{"formula": "CaSeO4", "sg": "I41/a", "case": "(112) surface, ending in O over O, O and O, from the bulk band edges", "xc": "r2SCAN", "ionization energy [eV]": 8.31}
{"formula": "α-HgS", "case": "Cl atom occupying a S lattice site (Cl_{S})", "xc": "r²SCAN+rVV10 with HSE06 band edges", "zero phonon line (hole capture at charge -1) [eV]": 1.34, "relaxation energy (hole capture at charge -1) [eV]": 0.86, "mean phonon energy (hole capture at charge -1) [meV]": 11, "classical barrier to nonradiative capture (hole capture at charge -1) [eV]": 0.07}
{"formula": "LiZn(CO3)(OH)", "sg": "Pmn21, No. 31", "case": "Mg atom occupying a Li lattice site (Mg_{Li}), in the growth that favours it most", "xc": "r²SCAN with HSE06 band edges", "remark": "further charges may be stable", "formation energy with Fermi level in mid gap [eV]": 1.21}
{"formula": "InTe", "sg": "R-3m, No. 166", "case": "N atom occupying a Te lattice site (N_{Te})", "xc": "r²SCAN+rVV10 with HSE06 band edges", "transition level above valence band (0/-1) [eV]": 0.10, "transition level below conduction band (0/-1) [eV]": 0.86}
{"formula": "SnSrTeO6(2-1-12) surface", "sg": "P312, No. 149", "case": "top layer O, then O and SrSnTeO2", "xc": "r2SCAN", "calculated gap at face [eV]": 2.53}
{"formula": "PdSe2Cl2", "sg": "C2/m", "xc": "r²SCAN+rVV10", "nearest neighbours (Pd–Cl) [Å]": 2.32, "nearest neighbours (Se–Se) [Å]": 2.35}
{"formula": "Zr3GeO8(001) surface", "sg": "I-42m, No. 121", "case": "top layer 2 O, then 2 Zr, from the bulk band edges", "xc": "r2SCAN", "electron affinity [eV]": 3.40}
{"formula": "wurtzite GaAs", "case": "As on the Ga site (As_{Ga})", "xc": "r²SCAN with HSE06 band edges", "remark": "further charges may be stable", "unpaired electrons (charge +2)": 0.00, "unpaired electrons (charge +1)": 1, "unpaired electrons (charge 0)": 0.00}
{"formula": "diamond cubic Si", "sg": "Fd-3m", "case": "Se on Si's site next to interstitial O", "xc": "HSE06", "transition level above valence band (+2/+1) [eV]": 0.60, "transition level below conduction band (+2/+1) [eV]": 0.54, "transition level above valence band (+1/0) [eV]": 0.96, "transition level below conduction band (+1/0) [eV]": 0.18}
{"formula": "BeCdSi2P4", "sg": "I-4", "case": "As on Si's site, site 2d at 0 0.5 0.75, in the growth that favours it most", "xc": "r²SCAN with HSE06 band edges", "formation energy with Fermi level at valence band top (charge +1) [eV]": -0.01, "formation energy with Fermi level at valence band top (charge 0) [eV]": 1.55, "formation energy with Fermi level at valence band top (charge -1) [eV]": 3.41, "formation energy with Fermi level at valence band top (charge -2) [eV]": 6.06}
{"formula": "SnAlSbO6", "sg": "P-31c, No. 163", "case": "Nb atom occupying a Sn lattice site (Nb_{Sn})", "xc": "r²SCAN with HSE06 band edges", "remark": "further charges may be stable", "emission width at 300 K (hole capture at charge 0) [eV]": 0.65}
{"formula": "BaSn0.2Zr0.8(PO4)2", "sg": "C2/m, No. 12", "case": "substitutionally disordered alloy", "xc": "HSE06", "gaps to the conduction edge at other points (near k = (0.28, 0, −0.18)) [eV]": 6.27, "gaps to the conduction edge at other points (zone-boundary point k = (0, 0, 0.5)) [eV]": 6.29}
{"formula": "SrIn2O4", "sg": "Pnma", "case": "Sr vacancy, in the growth that favours it most", "xc": "r²SCAN with HSE06 band edges", "remark": "further charges may be stable", "formation energy with Fermi level at valence band top (charge +3) [eV]": 1.20, "formation energy with Fermi level at valence band top (charge +2) [eV]": 1.82, "formation energy with Fermi level at valence band top (charge 0) [eV]": 3.20, "formation energy with Fermi level at valence band top (charge -1) [eV]": 4.25, "formation energy with Fermi level at valence band top (charge -2) [eV]": 5.43}
{"formula": "AlPt3O8", "sg": "R-3m, No. 166", "xc": "r²SCAN+rVV10", "states at Fermi level with spin-orbit coupling [per eV per atom]": 0.41, "cohesive energy with spin-orbit coupling [eV/atom]": 4.68}
{"formula": "Sc5Si2Te(001) surface", "sg": "I4/mcm, No. 140", "case": "top layer 2 Sc, then ScSi2", "xc": "r2SCAN", "work function [eV]": 3.42}
{"formula": "SrCoC2O6(1-11) surface", "sg": "P-1, No. 2", "case": "top layer O, then O and SrCoC2O2, from the bulk band edges", "xc": "HSE06", "electron affinity [eV]": 1.62}